First-principles data

| Compound | Space group | System | Method | Remark | Isotropic ⁴⁵Sc hyperfine coupling a [MHz] | Axial ⁴⁵Sc hyperfine coupling b (A∥ = a + 2b) [MHz] |
|---|---|---|---|---|---|---|
| monoclinic zirconia | P2_1/c | scandium substitutional on zirconium, charge 0, spin 1/2, about C1 symmetry, nucleus: Sc with 7 O at 2.06 to 2.35 Å, part of the defect, 2.2 Å from the atom with the most spin | HSE06 hybrid DFT | transition-metal guests' couplings missed their lab check; a lower, rearranged state exists | -12.2 | -0.28 |